Calculated properties

F-decorated V_O near the interface of SiO2 on the polar faces of 4H-polytype SiC, 3.1 Å into a-SiO2 from interface 1, SiO2/4H-SiC(0001) (Si face); hybrid DFT (HSE06) (remark: one site in one model; not checked against measurements); passivation reaction energy referenced to F2 molecules, with the Fermi level at midgap of 4H-SiC (negative = exothermic) -4.59 eV; reaction energy of passivation by HF with 1/2 H2 released (negative if exothermic), E_F at mid-gap of 4H-SiC -1.69 eV
Sn_Ga with added F near the a-HfO2/a-InGaZnO4 interface, z = 6.2 Å into amorphous InGaZnO4, with z = 0 at interface 1; DFT (r2SCAN) (remark: one site in one model; not checked against measurements); ΔE_pass relative to F2 molecules, E_F at mid-gap of a-InGaZnO4 (negative = exothermic) -1.98 eV; ΔE_pass for HF → passivated defect + 1/2 H2, E_F at midgap of a-InGaZnO4 (negative = exothermic) 0.84 eV
N-vacancy–F complex near the interface of h-BN on a single WSe2 layer, 1.9 Å into the h-BN from interface 1; r2SCAN+rVV10 (remark: one site in one model; includes a wider rearrangement of the stack; its depth differs with its charge; not checked against measurements); ΔE_rxn for passivation against F2 molecules at a mid-gap E_F of monolayer WSe2 (negative exothermic) -4.51 eV; passivation reaction energy (negative if exothermic) from HF, releasing 1/2 H2 (Fermi level at mid-gap of monolayer WSe2) -1.70 eV
an N vacancy with added 2 F near the interface of Si2N2O on Si(001), 0.2 Å into the Si from interface 1; HISS (remark: one site in one model; the defect moves or rebonds away from this site; not checked against measurements); defect passivation energy with chemical potentials set by F2 molecules (Fermi energy at Si midgap, negative if exothermic) -9.70 eV; passivation reaction energy (negative if exothermic) from 2 HF, releasing H2 (Fermi level at mid-gap of Si) -3.62 eV
an O vacancy with added F near the interface of SiO2 on GaN(1-100), 0.7 Å into the amorphous SiO2 from interface 1; hybrid DFT (HSE06) (remark: one site in one model; not checked against measurements); defect passivation energy with a reservoir of F2 molecules and a mid-gap Fermi level in GaN (negative for an exothermic reaction) -4.90 eV; defect passivation reaction energy from HF evolving 1/2 H2, exothermic negative, E_F at midgap of GaN -2.00 eV
regular Si-Si bond with 2 added F atoms near the SiO2/Si0.5Ge0.5(001) interface, Si0.5Ge0.5 strained to Si, 1.6 Å from interface 1 on the Si0.5Ge0.5 side; hybrid DFT (HSE06) (remark: one site in one model; its depth differs with its charge; not checked against measurements); defect passivation energy with a reservoir of F2 molecules and a mid-gap Fermi level in Si0.5Ge0.5 (negative for an exothermic reaction) -7.70 eV; passivation reaction energy (negative if exothermic) from 2 HF, releasing H2 (Fermi level at mid-gap of Si0.5Ge0.5) -1.89 eV
(V_O + F) near the interface of monolayer WSe2 with an overlying amorphous Al2O3 film, z = 1.7 Å into amorphous Al2O3, with z = 0 at interface 1; HISS (remark: one site in one model; not checked against measurements); ΔE_rxn for passivation against F2 molecules at a mid-gap E_F of monolayer WSe2 (negative exothermic) -5.50 eV; passivation reaction energy (negative if exothermic) from HF, releasing 1/2 H2 (Fermi level at mid-gap of monolayer WSe2) -2.46 eV
complex of one oxygen vacancy and 2 fluorine atoms near the a-Hf0.5Zr0.5O2/a-SiO2 interface, z = 1.2 Å into amorphous Hf0.5Zr0.5O2, with z = 0 at interface 1; HISS (remark: one site in one model; a nearby site is lower; a lower state of another sort isn't counted; a lower structure may be missing; includes a wider rearrangement of the stack; not checked against measurements); ΔE_pass relative to F2 molecules, E_F at mid-gap of a-Hf0.5Zr0.5O2 (negative = exothermic) -8.17 eV; energy of the passivation reaction with 2 HF that releases H2 (negative = exothermic), E_F at midgap of amorphous Hf0.5Zr0.5O2 -2.09 eV
Si dangling bond (backed by two Si and one Ge) with added F near the interface of HfO2/SiO2 on Si0.5Ge0.5(001) strained to Si, in Si0.5Ge0.5, 0.6 Å from interface 4 (lower (001) face of Si0.5Ge0.5, against SiO2); DFT (r2SCAN) (remark: one site in one model; the site was built around H, so may be tight; a lower structure may be missing; not checked against measurements); defect passivation energy with a reservoir of F2 molecules and a mid-gap Fermi level in Si0.5Ge0.5 (negative for an exothermic reaction) -4.53 eV; defect passivation reaction energy from HF evolving 1/2 H2, exothermic negative, E_F at midgap of Si0.5Ge0.5 -1.72 eV
Si dangling bond (backed by three Si) with added F near the interface of HfO2/SiO2 on Si(001) (model 2), 0.8 Å inside the Si from interface 1, where its top (001) surface meets SiO2; DFT (r2SCAN) (remark: one site in one model; the site was built around H, so may be tight; a lower structure may be missing; not checked against measurements); defect passivation energy with chemical potentials set by F2 molecules (Fermi energy at Si midgap, negative if exothermic) -4.96 eV; passivation energy with HF, releasing 1/2 H2 (negative if exothermic, Fermi level at Si midgap) -2.15 eV
complex of one oxygen vacancy and 2 fluorine atoms near the a-La2O3/a-SiO2 interface, z = 0.5 Å into amorphous La2O3, with z = 0 at interface 1; hybrid DFT (HSE06) (remark: one site in one model; not checked against measurements); ΔE_pass relative to F2 molecules, E_F at mid-gap of a-La2O3 (negative = exothermic) -10.01 eV; energy of the passivation reaction with 2 HF that releases H2 (negative = exothermic), E_F at midgap of amorphous La2O3 -4.20 eV
O vacancy with added F near the interface of monoclinic HfO2(001) on amorphous SiO2, d = 0.7 Å from interface 1 into m-HfO2; DFT (r2SCAN) (remark: one site in one model; not checked against measurements); passivation reaction energy (negative if exothermic) exchanging atoms with F2 molecules (Fermi level at mid-gap of monoclinic HfO2) -5.36 eV; passivation reaction energy (negative if exothermic) from HF, releasing 1/2 H2 (Fermi level at mid-gap of monoclinic HfO2) -2.54 eV
a Si dangling bond (backed by three Si) with added F near the interface of SiO2 on Si0.75Ge0.25(001) strained to Si, 0.8 Å into the Si0.75Ge0.25 from interface 2; hybrid DFT (HSE06) (remark: one site in one model; the site was built around H, so may be tight; a lower structure may be missing; not checked against measurements); defect passivation energy with a reservoir of F2 molecules and a mid-gap Fermi level in Si0.75Ge0.25 (negative for an exothermic reaction) -4.72 eV; defect passivation reaction energy from HF evolving 1/2 H2, exothermic negative, E_F at midgap of Si0.75Ge0.25 -1.81 eV
V_O–F complex near the Si(001)/HfO2 interface, in amorphous HfO2, 6.5 Å from interface 1, where the upper (001) face of Si meets HfO2; HISS (remark: one site in one model; a lower structure may be missing; not checked against measurements); defect passivation energy with chemical potentials set by F2 molecules (Fermi energy at Si midgap, negative if exothermic) -5.83 eV; passivation energy with HF, releasing 1/2 H2 (negative if exothermic, Fermi level at Si midgap) -2.79 eV
V_As+2F defect near the interface of Al2O3 on GaAs(001) with an As-terminated surface, distance from interface 1 0.7 Å, within GaAs, upper (001) face ending in As and adjoining Al2O3; HISS (remark: one site in one model; includes a wider rearrangement of the stack; the defect moves or rebonds away from this site; not checked against measurements); defect passivation energy with a reservoir of F2 molecules and a mid-gap Fermi level in GaAs (negative for an exothermic reaction) -10.97 eV; passivation reaction energy (negative if exothermic) from 2 HF, releasing H2 (Fermi level at mid-gap of GaAs) -4.89 eV